compound & space group & system & theory & remark & result \\
\hline
NaCl-type ScO & - & - & PBEsol & - & line resistivity at 8 nm linewidth and 300 K (square cross-section) 31.0 uOhm cm \\
KLiTe & Pnma & - & HSE06+D3 & - & calculated band gap E$_{g}$ 3.73 eV \\
OsPTe & P2$_{1}$/c & temperature: 300 & r2SCAN & - & largest eigenvalue of κ$_{lat}$ (r2SCAN, phonon BTE, T = 300 K) 35.92 W/m·K; isotopically pure average lattice thermal conductivity at 300 K (r2SCAN, BTE) 34.60 W/m·K; 4-phonon to total scattering rate ratio for heat-carrying modes (phonon BTE, r2SCAN, 300 K) 2 %; Λ at κ$_{cum}$/κ$_{L}$ = 0.5 (r2SCAN phonon BTE, 300 K) 164.1 nm \\
ZrNi$_{2}$Ir & P4/mmm & - & r2SCAN & - & crystallographic density D$_{x}$ 12.04 g/cm3; E$_{coh}$ per atom 6.09 eV per atom; N(E$_{F}$) 0.683 per eV per atom \\
XeIBr & P2$_{1}$/c & - & r2SCAN+rVV10 & - & V$_{zz}$(I) 167.06 10²¹ V/m²; asymmetry parameter of the electric field gradient at the iodine site 0.11; highest ¹²⁷I NQR frequency 831.8 MHz \\
Li$_{2}$CuCoO$_{4}$ & P2/m & ISPIN = 1 & r2SCAN+U & - & crystallographic density D$_{x}$ 4.92 g/cm3; N(E$_{F}$) 0.353 per eV per atom \\
SnGeO$_{3}$ & R-3 & - & r2SCAN+rVV10 & - & net magnetization 0.00 μ_B/atom \\
Tl$_{2}$BaSe$_{2}$ & P-3m1 & - & r2SCAN+rVV10 & - & volume 34.5 A^3/atom \\
LaAgCdAs$_{2}$ & P3m1 & gap: HSE06, wavelength: 2000, thickness: 500 & r2SCAN+rVV10 with independent particles and HSE06's gap, where absorption reaches 1 per μm & by direct transitions alone, 0.14 eV above the indirect gap & photon energy at which the absorption coefficient reaches 1 μm⁻¹ 1.20 eV \\
LiZrNi$_{2}$ & Fm-3m & - & r2SCAN & - & crystallographic density D$_{x}$ 6.45 g/cm3; formation energy with respect to competing phases 177 meV per atom; E$_{coh}$ per atom 4.30 eV per atom; N(E$_{F}$) 0.68 per eV per atom \\
K$_{2}$SiAs$_{2}$ & Ibam & - & r2SCAN+rVV10 & - & volume 29.0 A^3/atom \\
Sc3ZrSb2 & I4/mmm & - & r2SCAN & - & crystallographic density D$_{x}$ 5.61 g/cm3; formation energy with respect to competing phases 1 meV per atom; E$_{coh}$ per atom 4.68 eV per atom; N(E$_{F}$) 0.76 per eV per atom \\